| Crystal | System | Theory | Remark | Direct multiphonon capture cross-section at 300 K (hole capture at charge 0) [cm²] |
|---|---|---|---|---|
| diamond cubic silicon | defect pair of substitutional platinum and a native silicon interstitial, spin magnetic moments of 1 and 0 μB in charge states +1 and 0, respectively | HISS + one-dimensional multiphonon theory with HSE06 coupling | it has rearranged away from the named sites; from an extrapolated curve; near or past the s-wave limit, so it only shows fast capture; such values missed their lab check badly, and real capture can be far faster | 2.5e-13 |